GGA-PBEsol gives lanthanum-doped wurtzite AlN (8.33% of cation sites) ((0001) layer biaxially strained by -3%, one quasi-random Al44La4N48 structure, one polar domain) (remark: not checked against measurements) a 33 component of the piezoelectric stress tensor e of 1.10 C m⁻², a 31 component of the piezoelectric stress tensor e of -0.74 C m⁻², a 15 component of the piezoelectric stress tensor e of -0.70 C m⁻² and an effective piezoelectric stress coefficient e31,f of a clamped film of -1.08 C m⁻².
r²SCAN gives an O atom (bonded to 2 In and 1 Zn; 3.30 Å from the defect) at an O vacancy holding one H (charge -1; as H on metal; the missing O was bonded to 3 In and 1 Ga; nearest metals Ga at 2.0 Å, In at 2.2 Å, In at 2.3 Å, In at 2.7 Å and In at 3.0 Å) in low-density a-InGaZnO4 (ρ = 5.53 g/cm³) (remark: such values missed their lab check; a learned potential made the glass; metals trap two of the electrons, and in HSE06 such forms are almost never as stable as charge +1) a ¹⁷O C_Q of 4.44 MHz and an EFG asymmetry parameter η of 0.73.
LAK on r2SCAN geometries predicts that an O atom (bonded to 2 Ga and 1 Zn; 2.94 Å from the defect) at an O vacancy (charge 0; the missing O was bonded to 3 Ga; nearest metals Ga at 1.4 Å, Ga at 1.7 Å, Ga at 2.1 Å, Ga at 3.5 Å and Ga at 3.5 Å) in amorphous multicomponent oxide with In, Ga and Zn cations in a mole ratio of 1:3:2 (remark: such values missed their lab check; a learned potential made the glass) has a ¹⁷O C_Q of 4.51 MHz.
PBE0-D3(BJ) on r2SCAN+rVV10 geometries predicts that the reaction Ti-O + H2 → Ti-H + H-O of one molecule with one Ti-O bond in amorphous TiO2 (lowest found in a search over such bonds) (remark: barely checked against measurements; a learned potential made the glass; probably about 0.2 eV too low, to judge by coupled cluster on molecules; the search is unsure in glasses with a metal; reducing the cations instead may be far more favourable; the attacked bond doesn't fully break) has an ETS (vs. free gas + empty glass) of 1.09 eV.